First-principles data

| Crystal | System | Functional | TS distance between the H and N atoms that become bonded [angstrom] | TS distance between the Zr and Ge atoms that become bonded [angstrom] | R(Ge-H) in the transition-state geometry, bond broken [angstrom] | R(Zr-N) in the transition-state geometry, bond broken [angstrom] | Lower bound on ν‡ (imaginary mode, absolute value) [cm⁻¹] |
|---|---|---|---|---|---|---|---|
| 2×1-reconstructed Ge(100) with each dimer atom terminated by one H | reaction Ge-H* + ZrCp(NMe2)3 → Ge-Zr(C5H5)(NMe2)2* + HNMe2 (ligand exchange on a hydrogen-ended surface), periodic surface cell, 1.28 nm² | r2SCAN+rVV10 | 1.49 | 4.50 | 1.73 | 2.17 | 722 |